Computed values

r2SCAN on r2SCAN+rVV10 geometries run on fluorinated (1̄11) facet of m-HfO₂ (θ_F = 18.3 nm⁻²), O atom (bonded to H and O) of intact adsorbed H2O2, coverage 0.76 × 10¹⁴ cm⁻² (remark: the surface is metastable, as it has a lower form; a bond of the surface opens) finished: Bader charge on O in the ground state = -0.59 e
r2SCAN run on hexagonal La2O3 (P-3m1), Hf on La's site next to a vacancy of O, charge +1, on the O site with 6 La at 2.73 Å (remark: leaves out electrons in basins with no nucleus) finished: Bader charge on a single O atom at 2.1 Å from the defect centre = -1.39 e, Bader charge on a single O atom at 2.2 Å from the defect centre = -1.36 e, Bader charge on a single O atom at 2.5 Å from the defect centre = -1.43 e, Bader charge on a single La atom at 3.0 Å from the defect centre = 1.96 e, mean Bader charge on 2 La atoms at 3.1 Å from the defect centre = 1.96 e, Bader charge on a single La atom at 3.2 Å from the defect centre = 1.99 e